HSE06 hybrid DFT gives Sc4IrNi2 [R-3m] a density of states within about 0.2 eV of the Fermi level of 0.360 states/eV per atom. AM05 gives InAl₃P₃Sb [R3m] a calculated widest gap near the Fermi level of 0.518 eV and a calculated gap between filled and empty levels of 0.518 eV. r2SCAN meta-GGA gives O substituting for N (site 4 of 6) in Hf3Ta2NbN6 [P3m1] (1 in 24) a substitution energy of -0.96 eV. r2SCAN meta-GGA predicts that a neutral phosphorus self-interstitial in Ga₃AlP₃Sb [Pmm2] (32-atom cell) has a calculated widest gap near the Fermi level of 0.962 eV and a calculated gap between filled and empty levels of 0.000 eV. r2SCAN meta-GGA predicts that Mn₂AlB₂ MAB phase [Cmmm] has a magnetic moment of 0.18 μB per atom. r2SCAN meta-GGA predicts that Co₄PtNi [P6/mmm] has a density of states within about 0.4 eV of the Fermi level of 0.778 states/eV per atom, a spin polarisation near the Fermi level of -70.17 % and a largest spin moment on one atom of 2.104 μB. OFR2 gives a neutral Mg interstitial in D019 Mg3Y [P63/mmc] (24-atom cell, Y-rich) (remark: doubtful: it includes the strain energy of another functional's geometry) a formation energy of 1.46 eV. r2SCAN meta-GGA predicts that a (110) slab of MgNbCo₂ [Fm3̄m] (4.2 Å film) has a mean distance to the nearest neighbour of 2.458 Å, a distance between the film's outermost nuclei of 2.936 Å and a shortest distance between two atoms of 2.366 Å.